When BeSe (space group #216) (under (111)[-1-12] shear, all other stress components relaxed) is calculated with PBEsol, the shear stress based on instantaneous area at a shear strain γ of 1.4% is 0.64 GPa, the shear stress based on instantaneous area at a shear strain γ of 3.5% is 1.65 GPa, the shear stress based on instantaneous area at a shear strain γ of 7% is 3.44 GPa, the shear stress based on instantaneous area at a shear strain γ of 10.5% is 5.32 GPa, the shear stress based on instantaneous area at a shear strain γ of 14% is 7.26 GPa and the shear stress based on instantaneous area at a shear strain γ of 17.5% is 9.16 GPa. We ran RPBE on BeO (space group P63mc) (wurtzite structure, in shear on (0001) along [2-1-10], other stresses relaxed) and found that its shear stress based on instantaneous area at a shear strain γ of 21% is 22.1 GPa, its shear stress based on instantaneous area at a shear strain γ of 24.5% is 23.9 GPa, its shear stress based on instantaneous area at a shear strain γ of 28% is 24.9 GPa, its shear stress based on instantaneous area at a shear strain γ of 31.5% is 25.3 GPa, its shear stress based on instantaneous area at a shear strain γ of 35% is 25.1 GPa and its shear stress based on instantaneous area at a shear strain γ of 38.5% is 24.2 GPa. We ran r2SCAN on NaCl (space group #225) (under (111)[11-2] shear, all other stress components relaxed) (remark: past the first instability in r2SCAN) and found that its shear stress based on instantaneous area at a shear strain γ of 49% is 5.01 GPa. When SiC (space group #186) (6H structure, (10-10)[-12-10] shear strain applied, other strain components free to relax) is calculated with RPBE, the shear stress based on instantaneous area at a shear strain γ of 21% is 30.8 GPa, the shear stress based on instantaneous area at a shear strain γ of 24.5% is 32.5 GPa, the shear stress based on instantaneous area at a shear strain γ of 28% is 33.2 GPa, the shear stress based on instantaneous area at a shear strain γ of 31.5% is 32.9 GPa and the shear stress based on instantaneous area at a shear strain γ of 35% is 31.8 GPa. We ran r2SCAN on Rh (space group #225) (under (001)[110] shear, all other stress components relaxed) (remark: past the first instability in r2SCAN) and found that its shear stress based on instantaneous area at a shear strain γ of 14% is 21.6 GPa, its shear stress based on instantaneous area at a shear strain γ of 17.5% is 23.4 GPa, its shear stress based on instantaneous area at a shear strain γ of 18.6% is 23.5 GPa, its shear stress based on instantaneous area at a shear strain γ of 21% is 22.9 GPa and its shear stress based on instantaneous area at a shear strain γ of 24.5% is 20.5 GPa. When TiB$_2$ (space group #191) (AlB$_2$-type phase, under pure shear stress on (0001) along [1-100]) is calculated with RPBE, the shear stress based on instantaneous area at a shear strain γ of 21% is 39.1 GPa, the shear stress based on instantaneous area at a shear strain γ of 24.5% is 41.4 GPa, the shear stress based on instantaneous area at a shear strain γ of 28% is 42.6 GPa, the shear stress based on instantaneous area at a shear strain γ of 31.5% is 42.4 GPa and the shear stress based on instantaneous area at a shear strain γ of 35% is 41.3 GPa. We ran RPBE on InSb (space group #216) (under (111)[-1-12] shear, all other stress components relaxed) and found that its shear stress based on instantaneous area at a shear strain γ of 1.4% is 0.23 GPa, its shear stress based on instantaneous area at a shear strain γ of 3.5% is 0.56 GPa, its shear stress based on instantaneous area at a shear strain γ of 7% is 1.16 GPa, its shear stress based on instantaneous area at a shear strain γ of 10.5% is 1.77 GPa, its shear stress based on instantaneous area at a shear strain γ of 14% is 2.35 GPa and its shear stress based on instantaneous area at a shear strain γ of 17.5% is 2.85 GPa. When WC (space group #187) (WC-type phase, under pure shear stress on (11-20) along [0001]) is calculated with RPBE, the shear stress based on instantaneous area at a shear strain γ of 21% is 38.2 GPa and the shear stress based on instantaneous area at a shear strain γ of 24.5% is 37.4 GPa. We ran RPBE on Ru (space group #225) (under (111)[-1-12] shear, all other stress components relaxed) (remark: past the first instability in r2SCAN) and found that its shear stress based on instantaneous area at a shear strain γ of 10.5% is 15.9 GPa, its shear stress based on instantaneous area at a shear strain γ of 14% is 20.9 GPa, its shear stress based on instantaneous area at a shear strain γ of 17.5% is 25.1 GPa, its shear stress based on instantaneous area at a shear strain γ of 21% is 28.2 GPa, its shear stress based on instantaneous area at a shear strain γ of 24.5% is 29.4 GPa and its shear stress based on instantaneous area at a shear strain γ of 26.2% is 29.0 GPa. When AlAs (space group #216) (under (001)[110] shear, all other stress components relaxed) is calculated with PBEsol, the shear stress based on instantaneous area at a shear strain γ of 1.4% is 0.73 GPa, the shear stress based on instantaneous area at a shear strain γ of 3.5% is 1.80 GPa, the shear stress based on instantaneous area at a shear strain γ of 7% is 3.57 GPa, the shear stress based on instantaneous area at a shear strain γ of 10.5% is 5.24 GPa, the shear stress based on instantaneous area at a shear strain γ of 14% is 6.81 GPa and the shear stress based on instantaneous area at a shear strain γ of 17.5% is 8.19 GPa. When SiO$_2$ (space group #92) (low-cristobalite structure, sheared along [100] on the (010) plane, other five stress components relaxed) is calculated with r2SCAN, the shear stress based on instantaneous area at a shear strain γ of 42% is 11.6 GPa, the shear stress based on instantaneous area at a shear strain γ of 45.5% is 13.0 GPa, the shear stress based on instantaneous area at a shear strain γ of 49% is 14.5 GPa and the shear stress based on instantaneous area at a shear strain γ of 52.5% is 15.8 GPa. We ran RPBE on ZnO (space group #186) (hexagonal wurtzite, (0001)[1-100] shear superimposed on a constant hydrostatic tensile preload of 2 GPa, other stresses relaxed, stress and strain zeroed after preloading) and found that its shear stress based on instantaneous area at a shear strain γ of 21% is 6.87 GPa, its shear stress based on instantaneous area at a shear strain γ of 24.5% is 7.59 GPa, its shear stress based on instantaneous area at a shear strain γ of 28% is 8.15 GPa, its shear stress based on instantaneous area at a shear strain γ of 31.5% is 8.53 GPa, its shear stress based on instantaneous area at a shear strain γ of 33.6% is 8.62 GPa and its shear stress based on instantaneous area at a shear strain γ of 35% is 8.62 GPa. We ran r2SCAN on Pt$_2$Si (space group #139) (under (010)[100] shear, all other stress components relaxed) and found that its shear stress based on instantaneous area at a shear strain γ of 1.4% is 2.42 GPa, its shear stress based on instantaneous area at a shear strain γ of 2.4% is 4.23 GPa, its shear stress based on instantaneous area at a shear strain γ of 3% is 5.15 GPa, its shear stress based on instantaneous area at a shear strain γ of 3.5% is 6.02 GPa and its shear stress based on instantaneous area at a shear strain γ of 3.9% is 6.64 GPa. When SnO$_2$ (space group #136) (rutile-type structure, shear on (110) along [001], other stresses relaxed) is calculated with r2SCAN, the shear stress based on instantaneous area at a shear strain γ of 1.4% is 1.39 GPa, the shear stress based on instantaneous area at a shear strain γ of 3.5% is 3.47 GPa, the shear stress based on instantaneous area at a shear strain γ of 7% is 6.87 GPa, the shear stress based on instantaneous area at a shear strain γ of 10.5% is 10.1 GPa, the shear stress based on instantaneous area at a shear strain γ of 14% is 13.2 GPa and the shear stress based on instantaneous area at a shear strain γ of 17.5% is 15.9 GPa. When Be (space group #194) (under (0001)[2-1-10] shear, all other stress components relaxed) is calculated with RPBE, the shear stress based on instantaneous area at a shear strain γ of 1.4% is 2.25 GPa, the shear stress based on instantaneous area at a shear strain γ of 3.5% is 5.56 GPa, the shear stress based on instantaneous area at a shear strain γ of 7% is 10.7 GPa, the shear stress based on instantaneous area at a shear strain γ of 10.5% is 14.9 GPa, the shear stress based on instantaneous area at a shear strain γ of 14% is 17.9 GPa and the shear stress based on instantaneous area at a shear strain γ of 15.8% is 18.6 GPa. When CoSi$_2$ (space group #225) (CaF2-type, under pure shear stress on (110) along [1-10]) is calculated with r2SCAN, the shear stress based on instantaneous area at a shear strain γ of 1.4% is 0.72 GPa, the shear stress based on instantaneous area at a shear strain γ of 3.5% is 1.81 GPa, the shear stress based on instantaneous area at a shear strain γ of 7% is 3.66 GPa, the shear stress based on instantaneous area at a shear strain γ of 10.5% is 5.58 GPa, the shear stress based on instantaneous area at a shear strain γ of 14% is 7.47 GPa and the shear stress based on instantaneous area at a shear strain γ of 17.5% is 9.29 GPa.